First-principles data

Task: estimate the r2SCAN+rVV10 shifted to the HSE06 gap result for monoclinic InLiKAs2 in C2/m.
Answer: refractive index n along [010] at λ = 589 nm 2.89, 589 nm refractive index along an indicatrix axis inclined at 44° to a 3.15 and refractive index at 589 nm at 22° to the c axis 4.02

Task: estimate the r2SCAN+rVV10 shifted to the HSE06 gap result for monoclinic GdKSiS4 in P21.
Answer: refractive index at 589 nm for light polarized nearly perpendicular to the ab plane 2.18, refractive index n along [010] at λ = 589 nm 2.22 and 589 nm refractive index along an indicatrix axis inclined at 4° to a 2.27

Q: What does r2SCAN+U shifted to the HSE06 gap give for tetragonal AlNiNaF6 in P42nm?
A: The n(E ⊥ c) at 589 nm is 1.42 and the refractive index nc at 589 nm is 1.44.

Task: estimate the r2SCAN+U shifted to the HSE06 gap result for triclinic Mn2O3 (dimanganese trioxide) in P-1.
Answer: 589 nm refractive index along an indicatrix axis inclined at 44° to a 2.50, refractive index at 589 nm at 32° to the c axis 2.60 and refractive index for 589 nm light polarised at an angle of 46° to the b-axis 2.65

Task: estimate the r2SCAN shifted to the HSE06 gap result for tetragonal CoCe2BaS5 in I4/mcm.
Answer: n(E ⊥ c) at 589 nm 2.67 and refractive index nc at 589 nm 2.93

Q: What does r2SCAN+U shifted to the HSE06 gap give for monoclinic NiP4O12 in C2/c?
A: The refractive index at 589 nm nearly normal to the bc plane is 1.86, the refractive index n along [010] at λ = 589 nm is 2.17 and the refractive index at 589 nm at 10° to the c axis is 2.34.

Task: estimate the r2SCAN+rVV10 shifted to the HSE06 gap result for C17H12ClNO2 in P-1.
Answer: 589 nm refractive index along an indicatrix axis inclined at 34° to a 1.55, refractive index for 589 nm light polarised at an angle of 33° to the b-axis 2.29 and refractive index at 589 nm at 38° to the c axis 2.79

Task: estimate the r2SCAN shifted to the HSE06 gap result for Y2MgPtO6 in R3.
Answer: n(E ⊥ c) at 589 nm 2.17 and refractive index nc at 589 nm 2.12

Task: estimate the r2SCAN+U shifted to the HSE06 gap result for BiNiB3O7 in Aem2.
Answer: real part of the refractive index for E ∥ a at 589 nm 2.02, refractive index n along [010] at λ = 589 nm 2.02 and refractive index nc at 589 nm 1.98

Task: estimate the r2SCAN shifted to the HSE06 gap result for Ag9AlS6 in P1.
Answer: refractive index for 589 nm light polarised at an angle of 7° to the b-axis 2.98, 589 nm refractive index along an indicatrix axis inclined at 34° to a 3.01 and refractive index at 589 nm at 26° to the c axis 3.10

Experimentally, VO2 (P21/c) has a refractive index of 2.51 (at 630 nm).
Task: estimate the r2SCAN+U shifted to the HSE06 gap result for monoclinic VO2 (vanadium(IV) oxide) in Cc.
Answer: 589 nm refractive index along an indicatrix axis inclined at 24° to a 2.64, refractive index at 589 nm at 22° to the c axis 2.91 and refractive index n along [010] at λ = 589 nm 3.56

Q: What does r2SCAN+rVV10 shifted to the HSE06 gap give for monoclinic SmNdTl2S4 in P2/m?
A: The refractive index n along [010] at λ = 589 nm is 2.75, the real part of the refractive index for E ∥ a at 589 nm is 2.75 and the refractive index at 589 nm normal to the ab plane is 2.80.

Q: What does r2SCAN+U+rVV10 shifted to the HSE06 gap give for tetragonal CoBaBr4 in I41/amd?
A: The n(E ⊥ c) at 589 nm is 1.77 and the refractive index nc at 589 nm is 1.82.

Q: What does r2SCAN shifted to the HSE06 gap give for orthorhombic Mg7SiN6 in Ibam?
A: The real part of the refractive index for E ∥ a at 589 nm is 2.21, the refractive index n along [010] at λ = 589 nm is 2.19 and the refractive index nc at 589 nm is 2.23.

Task: estimate the r2SCAN shifted to the HSE06 gap result for triclinic MgCuLi2F6 in P1.
Answer: 589 nm refractive index along an indicatrix axis inclined at 63° to a 1.39, refractive index at 589 nm at 8° to the c axis 1.42 and 589 nm refractive index along an indicatrix axis inclined at 28° to a 1.43

Q: What does r2SCAN+rVV10 shifted to the HSE06 gap give for triclinic C9H10ClCuNO3P in P-1?
A: The refractive index for 589 nm light polarised at an angle of 21° to the b-axis is 1.62, the 589 nm refractive index along an indicatrix axis inclined at 7° to a is 1.97 and the refractive index at 589 nm at 26° to the c axis is 2.13.

Task: estimate the r2SCAN shifted to the HSE06 gap result for CsRb(NO3)2 in C2/c.
Answer: refractive index at 589 nm at 30° to the c axis 1.37, refractive index n along [010] at λ = 589 nm 1.58 and 589 nm refractive index along an indicatrix axis inclined at 51° to a 1.60

Q: What does r2SCAN shifted to the HSE06 gap + SOC give for BaPb3S4 in Cmmm?
A: The real part of the refractive index for E ∥ a at 589 nm is 3.86, the refractive index n along [010] at λ = 589 nm is 4.01 and the refractive index nc at 589 nm is 3.91.

Task: estimate the r2SCAN shifted to the HSE06 gap + SOC result for tetragonal BiCaS2F in P4/nmm.
Answer: n(E ⊥ c) at 589 nm 4.79 and refractive index nc at 589 nm 2.92

Task: estimate the r2SCAN+rVV10 shifted to the HSE06 gap result for triclinic C16H22N2 in P-1.
Answer: refractive index for 589 nm light polarised at an angle of 43° to the b-axis 1.60, refractive index at 589 nm at 7° to the c axis 1.82 and 589 nm refractive index along an indicatrix axis inclined at 32° to a 1.95

Q: What does r2SCAN shifted to the HSE06 gap give for Sr2LaOsO6 in P21/c?
A: The 589 nm refractive index along an indicatrix axis inclined at 14° to a is 2.20, the refractive index n along [010] at λ = 589 nm is 2.22 and the refractive index at 589 nm at 20° to the c axis is 2.26.

Q: What does r2SCAN shifted to the HSE06 gap give for AgZnScCl6 in P-31c?
A: The n(E ⊥ c) at 589 nm is 1.94 and the refractive index nc at 589 nm is 1.92.

Task: estimate the r2SCAN+rVV10 shifted to the HSE06 gap result for monoclinic C6H8BrNO in P21/c.
Answer: index of refraction for 589 nm light polarized perpendicular to the bc-plane 1.63, refractive index n along [010] at λ = 589 nm 1.83 and refractive index nc at 589 nm 1.86

Q: What does r2SCAN+rVV10 shifted to the HSE06 gap give for tetragonal GaPH4Cl4 in I41/a?
A: The n(E ⊥ c) at 589 nm is 1.68 and the refractive index nc at 589 nm is 1.71.